First-principles data

Formula; Space group; Case; Functional; Result
VHfS2Se2; -; sheet; DFT (PBE); "cell length b 6.102 Å; average nearest-neighbor distance 2.483 Å; out-of-plane distance between the outermost atoms 3.317 Å; shortest V nearest-neighbour distance 2.412 Å"
CsCl-type TlCa; Pm-3m, no. 221; +2.25% shear, axes [001] and [110]; DFT (PBE); lowest zone-centre optic mode frequency (negative when imaginary) 117.4 cm-1